DFT (r2SCAN) run on NiTaP (Pnma) finished: lattice constant a = 6.082 Å, lattice constant b = 3.560 Å, lattice constant c = 7.061 Å
DFT (r2SCAN) run on AgSrSi (I-4m2) finished: lattice constant a = 4.458 Å, lattice constant c = 15.17 Å
DFT (r2SCAN) run on Cu2GeS3 (Imm2), Mg substituting for Cu, 1 out of 10 finished: lattice constant a = 3.864 Å, lattice constant b = 11.13 Å, lattice constant c = 5.229 Å, mean distance from the doped site to its 4 nearest neighbours = 2.436 Å, change in volume per atom = 2.437 %
DFT (r2SCAN) run on MnRhAsO (P4/nmm) finished: lattice constant a = 3.956 Å, lattice constant c = 8.921 Å
r2SCAN+rVV10 run on alpha-SnO (P4/nmm), P substituting for Sn, 1 in 16 finished: lattice constant a = 3.790 Å, lattice constant c = 4.701 Å, mean distance from the doped site to its 4 nearest neighbours = 1.952 Å, change in volume per atom = -1.546 %
DFT (r2SCAN) run on ZnHg5Te6 (P3m1), Cd substituting for Hg (site 3 of 5), 1 out of 15 finished: lattice constant a = 4.590 Å, lattice constant c = 22.57 Å, mean distance from the doped site to its 4 nearest neighbours = 2.829 Å, change in volume per atom = -0.029 %
DFT (r2SCAN) run on ordered LaIn1.5Al0.5 (Fmmm) finished: lattice constant a = 7.947 Å, lattice constant b = 9.759 Å, lattice constant c = 16.91 Å
DFT (r2SCAN) run on NiNbSi (Imma) finished: lattice constant a = 4.774 Å, lattice constant b = 4.892 Å, lattice constant c = 6.675 Å
DFT (r2SCAN) run on φ-Al10Mn3, Co substituting for Mn, 1 out of 6 finished: lattice constant a = 7.494 Å, lattice constant c = 7.789 Å, mean distance from the doped site to its 12 nearest neighbours = 2.607 Å, change in volume per atom = -0.969 %
DFT (r2SCAN) run on TaMo2TiSi4 (Pmm2), vanadium substituting for Mo (next to 2 Mo, 6 Si and 4 Ta), 1 out of 8 finished: lattice constant a = 3.100 Å, lattice constant b = 7.965 Å, lattice constant c = 4.782 Å, mean distance from the doped site to its 12 nearest neighbours = 2.753 Å, change in volume per atom = -0.616 %
DFT (r2SCAN) run on SnRuCa (P4/nmm) finished: lattice constant a = 4.555 Å, lattice constant c = 6.860 Å, density = 6.063 g/cm³, mean distance to the nearest neighbour = 2.790 Å, shortest distance between two atoms = 2.657 Å
DFT (r2SCAN) run on In2Cu2Sb (C2/m), Ni substituting for Cu, 1 out of 12 finished: lattice constant a = 9.418 Å, lattice constant b = 3.672 Å, lattice constant c = 6.307 Å, mean distance from the doped site to its 8 nearest neighbours = 2.648 Å, change in volume per atom = -0.760 %
DFT (r2SCAN) run on Ni3C (P6_322), Cu substituting for Ni, 1 out of 18 finished: lattice constant a = 4.546 Å, lattice constant c = 4.290 Å, mean distance from the doped site to its 2 nearest neighbours = 1.986 Å, change in volume per atom = 0.598 %
DFT (r2SCAN) run on SrBi2HfO6 (R3) finished: lattice constant a = 6.003 Å, lattice constant c = 15.04 Å, density = 8.281 g/cm³, mean distance to the nearest neighbour = 2.172 Å, mean distance from O to its nearest neighbour = 2.108 Å
DFT (r2SCAN) run on AuBa2 (I4_1/amd), Pt substituting for Au, 1 out of 8 finished: lattice constant a = 9.466 Å, lattice constant c = 13.38 Å, mean distance from the doped site to its 6 nearest neighbours = 3.138 Å, change in volume per atom = -1.197 %
DFT (r2SCAN) run on wurtzite-stannite HgCu2SiS4, Ge substituting for Cu, 1 out of 8 finished: lattice constant a = 7.733 Å, lattice constant b = 6.571 Å, lattice constant c = 6.263 Å, mean distance from the doped site to its 4 nearest neighbours = 2.572 Å, change in volume per atom = 3.486 %